Q: What does TASK give for S-on-O substitution near the interface between an amorphous HfO₂ overlayer and a WS₂ monolayer (site in the amorphous HfO₂ film, 6.0 Å off interface 1, CN = 3 (Hf)) (remark: one site in one model; the same calculation in HSE06 missed its lab check)?
A: The effective correlation energy U_eff at charge state +1 is -1.32 eV.

Task: estimate the HISS result for an O vacancy near the interfaces of Al₂O₃ over SiO₂ on Si(001) (0.9 Å from the lower Si(001) interface (interface 4) into the amorphous SiO₂, bonded to 2 Si atoms) (remark: one site in one model; includes a wider rearrangement of the stack; not converged with the cell's size; the same calculation in HSE06 missed its lab check).
Answer: effective correlation energy U_eff at charge state +1 -1.95 eV

Task: estimate the r2SCAN result for P on In's site near the interface of Al2O3 on In-terminated InP(001) (0.9 Å into the InP from interface 1, the upper cation-terminated (001) face of InP against Al2O3, at a site bonded to 2 O + 2 P) (remark: one site in one model; includes a wider rearrangement of the stack; a charge may be bound only by the small cell; the same calculation in HSE06 missed its lab check).
Answer: effective correlation energy U_eff at charge state +1 -0.60 eV

Q: What does HISS give for an Al vacancy in the near-interface region of SiO₂ on polar-face Al₀.₂₅Ga₀.₇₅N (distance into Al₀.₂₅Ga₀.₇₅N from interface 1 of 5.8 Å, interface 1 being the metal-polar (0001) face of Al₀.₂₅Ga₀.₇₅N against SiO₂, neighbours 4 N) (remark: one site in one model; the defect moves or rebonds away from this site; not converged with the cell's size; a broken-symmetry spin state; the same calculation in HSE06 missed its lab check)?
A: The effective correlation energy U_eff at charge state +1 is 0.19 eV.

Task: estimate the TASK result for interstitial O near the interface of amorphous HfO2 on amorphous In3GaZn2O8 (4.3 Å into the amorphous In3GaZn2O8 from interface 2, bonded to 2 In + 2 Zn at charge +2, bonded to 3 In + 1 Zn at charge -2) (remark: one site in one model; includes a wider rearrangement of the stack; not converged with the cell's size; the same calculation in HSE06 missed its lab check).
Answer: effective correlation energy U_eff at charge state -1 -0.53 eV

Task: estimate the TASK result for an As vacancy near the interface of Al₀.₂₅Ga₀.₇₅As strained in-plane to the GaAs(001) lattice (2.1 angstroms inside the Al₀.₂₅Ga₀.₇₅As from interface 1, at a site with 1 Al and 3 Ga bonds) (remark: one site in one model; not converged with the cell's size; the same calculation in HSE06 missed its lab check).
Answer: effective correlation energy U_eff at charge state 0 -0.03 eV, effective correlation energy U_eff at charge state -1 0.54 eV and effective correlation energy U_eff at charge state -2 -0.04 eV

Q: What does TASK give for a germanium vacancy (V_Ge) in the vicinity of the Ge(001)-Al₂O₃ interface (in Ge, 4.7 Å from interface 1 (upper Ge(001) face in contact with Al₂O₃), site coordinated by 4 Ge) (remark: one site in one model; not converged with the cell's size; the same calculation in HSE06 missed its lab check)?
A: The effective correlation energy U_eff at charge state 0 is 0.49 eV, the effective correlation energy U_eff at charge state -1 is -0.15 eV and the effective correlation energy U_eff at charge state -2 is 0.62 eV.

Task: estimate the TASK result for P on the In sublattice near the interface of an In₀.₅Ga₀.₅As film pseudomorphic to InP(001) (distance from interface 1 into InP = 3.8 Å, 4 bonds to P) (remark: one site in one model; the same calculation in HSE06 missed its lab check).
Answer: effective correlation energy U_eff at charge state +1 0.12 eV and effective correlation energy U_eff at charge state 0 0.67 eV

Task: estimate the r2SCAN result for gallium on the arsenic site near the HfO₂/GaAs(110) interface (interface 1 (HfO₂ on the upper (110) face of GaAs), 5.2 Å into GaAs, bonded to 4 Ga) (remark: one site in one model; its depth differs with its charge; the same calculation in HSE06 missed its lab check).
Answer: effective correlation energy U_eff at charge state +1 0.25 eV

Task: estimate the r2SCAN result for V_Ga near the interface of pseudomorphic Al₀.₂₅Ga₀.₇₅N on GaN(0001) (6.2 Å into the GaN from interface 1 (Ga-face (0001) GaN against Al₀.₂₅Ga₀.₇₅N), site bonded to 4 N) (remark: one site in one model; the defect moves or rebonds away from this site; the same calculation in HSE06 missed its lab check).
Answer: effective correlation energy U_eff at charge state +3 0.73 eV

Task: estimate the TASK result for H interstitial near the Ge(110) interface with GeO₂ (within amorphous GeO₂, 5.6 Å off interface 2, attached to 1 O in charge state q = +1, to 1 O in charge state q = -1) (remark: one site in one model; its rebonding leaves an atom further out short of a bond; the H stays a proton, with its electrons on the stack's own atoms; the same calculation in HSE06 missed its lab check).
Answer: effective correlation energy U_eff at charge state 0 -0.30 eV

Q: What does r2SCAN give for Si on C's site near the interface of nitrided SiO2 on the polar faces of 4H-SiC (0.4 Å into the 4H-SiC from interface 2, the C face, (000-1), of 4H-SiC against nitrided SiO2, at a site bonded to 1 O + 3 Si) (remark: one site in one model; a charge may be bound only by the small cell; the same calculation in HSE06 missed its lab check)?
A: The effective correlation energy U_eff at charge state 0 is 3.19 eV and the effective correlation energy U_eff at charge state -1 is 0.34 eV.